## low-temperature Ni3Sn2
HSE results
magnetization M: 0.18 Bohr magnetons per atom

## cubic ordered Ba0.25Sr0.75TiO3 [Im-3m]
HSE results
magnetization M: 0.00 Bohr magnetons per atom

## Ti2WZn [Fm-3m]
r²SCAN results
magnetization M: 0.00 Bohr magnetons per atom

## Mo4N5 [C2/m]
r²SCAN results
magnetization M: 0.00 Bohr magnetons per atom

## Na3Ga(PO4)2 [P-1]
r²SCAN results
magnetization M: 0.00 Bohr magnetons per atom

## hexagonal MoReB4 [P-6m2]
r²SCAN results
magnetization M: 0.00 Bohr magnetons per atom

## monoclinic Na2Se2O5 [P21/m]
r²SCAN results
magnetization M: 0.00 Bohr magnetons per atom

## hexagonal SbSi3N3 [P63mc]
HSE results
magnetization M: 0.00 Bohr magnetons per atom

## monoclinic InGaTe3 [Cm]
r²SCAN results
magnetization M: 0.00 Bohr magnetons per atom

## monoclinic Ag2CdGeTe2Se2 [C2]
r2SCANh results
magnetization M: 0.00 Bohr magnetons per atom

## orthorhombic La2RuSi3 [Fmmm]
r²SCAN results
magnetization M: 0.00 Bohr magnetons per atom

## NiAs-type MgS [P63/mmc]
r²SCAN results
magnetization M: 0.00 Bohr magnetons per atom

## KCu2PaSe4 [C2/m]
r²SCAN results
magnetization M: 0.00 Bohr magnetons per atom

## rhombohedral TiSn3Ge4O12 [R-3]
r²SCAN results
magnetization M: 0.00 Bohr magnetons per atom

## hexagonal ordered In0.75Ga0.25N [P63mc]
r2SCAN+rVV10 results
magnetization M: 0.00 Bohr magnetons per atom

## Sr2SbS2 [P4/nmm]
r2SCAN+rVV10 results
magnetization M: 0.00 Bohr magnetons per atom

## orthorhombic MgBe3O4 [Pmn21]
HSE results
magnetization M: 0.00 Bohr magnetons per atom

## monoclinic Nd4C3O4 [P2/m]
r²SCAN results
remark: 4f moments left out
magnetization M: 0.00 Bohr magnetons per atom

## Ac2PS [R-3m]
r²SCAN results
magnetization M: 0.00 Bohr magnetons per atom

## Ta9O21(AsO4) [I-4]
r²SCAN results
magnetization M: 0.00 Bohr magnetons per atom

## tetragonal LiAgIn2S4 [I-42m]
r2SCAN+rVV10 results
magnetization M: 0.00 Bohr magnetons per atom

## trigonal Li2SrBi3TcO13 [P-3]
vdW-DF-cx results
magnetization M: 0.00 Bohr magnetons per atom

## orthorhombic ScSbO4 [P21212]
r2SCAN+rVV10 results
magnetization M: 0.00 Bohr magnetons per atom

## rhombohedral Cr2Ta2O11 [R-3m]
r2SCAN+rVV10 results
magnetization M: 0.00 Bohr magnetons per atom